Computed values

Compound, Symmetry, System, Theory, Remark, Softest optical mode frequency at q = 0 (negative if unstable) [cm⁻¹]
Ta3Ni2Al4, "C222, no. 21", -, EAM (force field), -, -29.55
NbSe2, -, "sheet, -2.4% biaxial strain in its plane", GFN1-xTB (tight binding), -, 96.92
Cd2AsBr, "P3m1, no. 156", -, r2SCAN+rVV10, -, 27.17
L10 PtZn, -, "under biaxial strain of +2% in the (001) plane, other dimensions fixed", PET-OMat-S (machine-learned potential), -, 137.1
BaBiO2Cl, Cmcm, -, PET-MAD-S 1.6 (machine-learned potential), -, 75.37
Sc2CN, "R-3m, no. 166", -, LDA, -, 233.6
MgSnZn2O4, P-42m, at 12 GPa, PBE, -, 72.99
HgZnS2, R3m, -, LDA, -, 37.24
δ-titanium dihydride, -, -, PBE, -, 1113
YSc2InN4, I4/mmm, +1.5% uniaxial strain along [100], PBEsol, -, 91.79
Ta2Zr3C5, "P-6m2, no. 187", -, SevenNet-l3i5 (machine-learned potential), -, 23.24
CaMnSbBr, "Pmm2, no. 25", -, MACE-MPA-0 (machine-learned potential), not the ground state, 40.67